DFT results

AuAg4In in Cmmm, #65, (1 0 0) slab, 8.2 Å slab by BEEF-vdW → E_vac − E_F 4.53 eV
SrPd2Al in P6_3/mmc, #194, (10-10) slab, 7.5 Å slab by r²SCAN → E_vac − E_F 3.17 eV
Nb4Mo in I4/m, #87, (1 1 0) slab, 10.3 Å slab by r²SCAN → E_vac − E_F 3.69 eV
Pt3Sn4 in C2/m, (001) surface, 10.8 Å film by r2SCAN+SOC → E_vac − E_F 4.60 eV
CoAl in P3m1, #156, (11-20) slab, 5.3 Å slab by r²SCAN → E_vac − E_F 4.29 eV
V3C2 in Cmcm, #63, (0 1 0) slab, 13.9 Å slab by r2SCAN+rVV10 → E_vac − E_F 4.75 eV
PtPdNi2, (11-20)-cut slab, thickness ≈ 8 Å by HSE06 → E_vac − E_F 4.56 eV
MgSc2Hf in R-3m, (10-10) surface, 4.6 Å film by HSE06 → E_vac − E_F 3.53 eV
NbWB in Cmcm, #63, (0 0 1) slab, 7.9 Å slab by MGGAC → E_vac − E_F 3.88 eV
Nb2W2Mo3 in C2/m, #12, (0 0 1) slab, 21.1 Å slab by PBEsol → E_vac − E_F 3.90 eV
Zr2WVC4 in R3m, #160, (11-20) slab, 7.9 Å slab by N12 → E_vac − E_F 3.24 eV
Au3Cu2, (001)-cut slab, approximately 13 Å in thickness, {111}-oriented in the parent tetragonal frame, silver in place of the outermost gold by HISS+SOC → E_vac − E_F 4.06 eV
ZrNbMn4 in P-3m1, #164, (10-10) slab, 8.3 Å slab by r²SCAN → E_vac − E_F 3.81 eV
CuIn2AsS2 in I-4m2, #119, (1 0 0) slab, 10.2 Å slab by MS0 → E_vac − E_F 4.40 eV
Nb2C in P-3m1, #164, (10-10) slab, 10.8 Å slab by PBEsol → E_vac − E_F 3.35 eV
CoPt3Ni3, (010)-cut slab, around 7 Å in thickness, indices relative to the ordered structure's axes, outermost Pt exchanged for Au by PBEsol → E_vac − E_F 5.15 eV